First-principles data

Within PBEsol, a Ni-for-Al substitution in wurtzite aluminium nitride (q = -2, spin S = 1/2) (remark: sensitive to a small gap between the defect's levels) is found to have a smallest eigenvalue of the on-site force-constant matrix of Ni of 2.7 eV/Å², an on-site IFC of Ni (intermediate axis) of 7.1 eV/Å² and an on-site IFC of Ni (stiffest axis) of 10.5 eV/Å².